PET-OMat-S (machine-learned potential) gives Te substituting for Mg in zinc-blende MgSe (F-43m) (1 in 27) an energy of substitution of 3.81 eV. optB88-vdW predicts that AlLuSi(100) (Cmcm) (7.9 Å thin film) (remark: doubtful: it includes the strain energy of another functional's geometry) has a surface energy γ of 1.45 J m⁻². BEEF-vdW gives Au substituting for Rh (site 1 of 3) in AlRh4Y2Ge3 (P-4m2) (12.5% Au doping) a DOS near EF (about ±0.4 eV) of 0.615 states/eV per atom. DFT (r2SCAN) gives WPt2 (C2/m) a volume of 15.2 Å³ per atom. DFT (PBEsol) predicts that a thin (11-20)-oriented layer of InCe2 (~8 Å thick, outermost Ce replaced by Y) has a DOS near EF (about ±0.2 eV) of 2.580 states/eV per atom, a spin polarization near EF of 31.14 % and a max. atomic spin moment ms of 0.718 μB. r2SCAN+D3(BJ)-ATM predicts that Ga2InB2P5(11-20) (R3m) (5.4 Å thin film) (remark: doubtful: the cells may differ in a second way, such as a distortion that only some of them made, so their differences needn't come from the stated change) has a CBM depth below vacuum of 4.39 eV. hybrid DFT (HSE06) gives Hf substituting for Zr in Pd6ZrSc (P4/mmm) (1-in-4 replacement) (remark: doubtful) a DOS near EF (about ±0.4 eV) of 0.135 states/eV per atom. rev-vdW-DF2 predicts that Cr3Si-type PtMo3 has a DOS near EF (about ±0.4 eV) of 1.002 states/eV per atom. vdW-DF2 predicts that ScFrSe2(11-20) (P63/mmc) (6.0 Å thin film) has an IP of 4.02 eV. PET-MAD-S 1.6 (machine-learned potential) gives Br substituting for I in InYFr2I6 (Fm-3m) (1-in-24 replacement) an energy of substitution of -0.58 eV. DFT-LDA gives IrY3(100) (Pnma) (7.2 Å thin film) a DOS near EF (about ±0.2 eV) of 1.303 states/eV per atom. DFT (r2SCAN) predicts that La2Ni2Ag (P4/mbm) has a lattice constant a of 7.523 Å, a lattice constant c of 3.834 Å, a ρ of 7.700 g/cm3, an average nearest-neighbor distance ⟨dNN⟩ of 2.753 Å and a minimum distance between any two atoms of 2.472 Å.